Simulation summary

Crystal; Space group; Case; Method; Remark; Magnetization M [μB per atom]
orthorhombic ordered Hf1.5Ti0.5Fe; Amm2, orthorhombic; lattice fixed to that of Hf3TiRu2; PBEsol; -; 0.17
Co5Cu; P2/m; +1.5% biaxial strain in the (010) plane; PBEsol; -; 1.35
NbMnPtAl; F-43m; -; r2SCAN+rVV10; -; 0.66
orthorhombic CoPd2Ni5; Cmmm, orthorhombic; -; r2SCAN; -; 0.79
monoclinic Fe2Pt2PdNi2; C2/m, monoclinic; -; BEEF-vdW; -; 1.16
monoclinic GeCu2O4; C2/c, monoclinic; -; N12; -; 0.00
cubic CuFe5Se8; F-43m, cubic; -; MVS; doubtful: the run may have ended in a false, metastable or unconverged electronic or spin state; 0.88
rhombohedral MnCr2SiSe6; R3, rhombohedral; (0001) biaxial strain, ε∥ = +2%, ε⊥ = 0; PBEsol; -; 0.95
tetragonal Ca2NiN2; I4/mmm, tetragonal; -; mBEEF; -; 0.00
tetragonal Mn2CuGa; P4/mmm, tetragonal; -; PBEsol; -; 1.37
orthorhombic Fe3Ni; Immm, orthorhombic; at 8 GPa; PBEsol+SOC; -; 1.99
rhombohedral Mg2GdNi9; R-3m, rhombohedral; -; PBEsol; doubtful; 0.44
tetragonal Ba2CoPtN; P4/mmm, tetragonal; -; PBEsol; -; 0.00
monoclinic VPtS2Se2; Pm, monoclinic; lattice fixed to that of TaPtS2Se2; HSE06+D3(BJ); -; 0.17
tetragonal Gd2Cu2In; P4/mbm, tetragonal; -; PBEsol; -; 2.92
monoclinic Ca2CrVO6; C2/m, monoclinic; -; PBEsol; -; 0.28